Simulation summary

With r²SCAN, we obtain for Ti$_4$CN (Imma) a mean surface energy of the equilibrium morphology of 2.043 J m⁻², an equilibrium crystal shape (ECS) flatness of 1.05, an elongation of the equilibrium crystal habit of 1.03, a sphericity Ψ of the equilibrium particle shape of 0.88 and a formation energy of a 5-nanometer particle of -0.850 eV/atom. Calculations on P4S4 (P21/c) (start: r²SCAN) with GW (G₀W₀@r2SCAN) yield a computed bandgap of 3.20 eV. With r²SCAN, we obtain for Ga$_2$Ni$_6$Nd$_3$ (Im-3m) a density of 8.44 g/cm³, an energy above the convex hull of competing phases of 16 meV/atom and a total density of states (TDOS) at E$_F$ of 0.74 per eV per atom. With r2SCAN+rVV10, we obtain for the (0001) facet of Ac$_2$CI$_2$ (R-3m) a surface formation energy of 0.11 J m⁻². With r2SCAN+rVV10, we obtain for Sc$_2$TeS$_2$ (Immm) a computed bandgap of 1.04 eV. Calculations on the (001) facet of PdHf$_{15}$C$_8$N$_8$ (P1) with r²SCAN yield a surface formation energy of 2.04 J m⁻². With HSE06, we obtain for Ag2HgGeS4 (Pc) a computed minimum direct band gap of 1.56 eV and a computed SOC-corrected band gap of 1.55 eV. With RPBE, we obtain for the (10-14) surface of LaNiP (P63/mmc) an adsorption energy of atomic oxygen at the GGA-RPBE level of -2.06 eV, an adsorption energy of atomic carbon at the GGA-RPBE level of 2.76 eV and a RPBE adsorption energy difference E$_{ads}$(C) − E$_{ads}$(O) of 4.814 eV. With r2SCAN+rVV10, we obtain for SnIn$_2$ZnSb$_4$ (I-42m) a shear modulus of 24 GPa and a modulus of elasticity of 63 GPa. Calculations on Ni$_2$SrSb$_2$ (I4/mmm) with r²SCAN yield a density of 7.00 g/cm³, an energy above the convex hull of competing phases of 13 meV/atom, an atomisation energy per atom of 3.78 eV/atom and a total density of states (TDOS) at E$_F$ of 0.47 per eV per atom. Calculations on the (11-23) surface of Nb3W5 (R-3m) with r²SCAN yield a surface formation energy of 3.43 J m⁻². With HSE06, we obtain for LiCa7Pt24O48 (Cmmm) a computed bandgap of 0.00 eV. With r2SCAN+rVV10, we obtain for Zn2GeTe4 (I-4) an E$_{form}$ of -0.31 eV/atom. Calculations on the (100) facet of SrSb$_2$O$_4$ (C2/m) with band alignment in G0W0 (on r2SCAN's bands) yield a G₀W₀ ionisation potential (IP) of 6.56 eV and an E$_{vac}$ − E$_{CBM}$ (G_0W_0) of 1.79 eV. Calculations on the (110) surface of Mg3BN3 (P4/mmm) with r²SCAN yield an ionization potential of 3.78 eV. Calculations on SnTi$_2$O$_6$ (C2/m) with HSE06 yield an E$_{form}$ of -2.62 eV/atom. With r2SCAN+U, we obtain for ScCuBa$_2$O$_4$ (P4/mmm) a density of 5.46 g/cm³ and an energy above the convex hull of competing phases of -38 meV/atom. Calculations on ZnCdCu$_4$Ge$_2$S$_8$ (P-42m) with r²SCAN yield an average volume per atom of 19.2 Å3/atom. With r2SCAN+rVV10, we obtain for CdBiO$_3$ (R3) a bulk elastic modulus of 121 GPa. Calculations on interstitial Ni in La2MgNbO6 (P21/c) with r²SCAN yield a binding energy of a single interstitial Ni atom of -3.41 eV, a relaxation volume of one Ni interstitial of 10.7 Å^3 and a M$_{tot}$(host cell + one Ni atom) − M$_{tot}$(host cell) of -2 Bohr magnetons. With r2SCAN+rVV10, with faces that a learned potential relaxed and DFT didn't, we obtain for Al$_2$InP$_3$ (Cc) (face: (3 3 -1)) a formation energy of a 5 nm nanoparticle from MLIP-relaxed slabs (no DFT relaxation) of -0.407 eV/atom. With r²SCAN, we obtain for MgIrF6 (R-3) (remark: the magnetic order is undecided) a net spin moment of 0.12 Bohr magnetons per atom. Calculations on Pt$_7$Pd (Fm-3m) with r²SCAN yield a bulk elastic modulus of 254 GPa. With r²SCAN, we obtain for the (103) facet of Al$_4$Fe$_5$Si (P4/mmm) a work function of 4.36 eV.